DFT results

With r2SCAN meta-GGA, we obtain for Fe2NiRuP2 (Pmc21) a net magnetization of 0.59 T and a spin polarization at the Fermi level of -23 %. Calculations on BiCrNbO$_{6}$ (Cmm2, no. 35) with r2SCAN+U yield a bulk modulus B$_{0}$ of 186 GPa. With r2SCAN+U, we obtain for barium cerium niobate (C2/m, no. 12) an elastic shear modulus of 45.3 GPa, a modulus of elasticity in tension of 122 GPa, a Poisson ratio (ν) of 0.35, a density of 6.27 g/cm^3, a bulk modulus of elasticity of 132 GPa and a universal anisotropy index (5G_V/G$_{R}$ + K$_{V}$/K$_{R}$ − 6) of 0.87. With r2SCAN meta-GGA, we obtain for InNbS$_{2}$ (P$\bar{6}$m2, no. 187) a bulk modulus B$_{0}$ of 56 GPa.